[a mean-field microkinetic model on r2SCAN+rVV10//rev-vdW-DF2 (worse than guessing on published processes)] thermal ALD of ScSi on Sc/Si-terminated ScSi(010) (axes c < a < b) from ScCp2Cl, then SiH3N(CH3)2, doses: 10 Pa for 2 s then 100 Pa for 10 s, with 5 s purges (remark: this model missed its lab check; the model has no silicide that is richer in Si; the model has no sink for the precursor's carbon, so any that stays limits growth; no growth of ScSi, with solid SiC favoured; that may be false, as this functional puts deposition too far uphill): net Sc atom uptake per ALD cycle at 100 °C = 0.00 atoms/nm², net Sc atom uptake per ALD cycle at 300 °C = 0.00 atoms/nm², net Sc atom uptake per ALD cycle at 400 °C = 0.00 atoms/nm²